First-principles data

GGA-PBEsol run on bare Mo(110), band of the symmetric C-H stretch of CH3 bonded to N (one mode per cell) at the reacting site after the step NMe2* → MeN=CH2* + H* (earlier: NMe2 is adsorbed alone), 1.1 nm² cell (remark: the product may have lower forms) finished: average length of the bonds undergoing the stretching vibration = 1.106 Å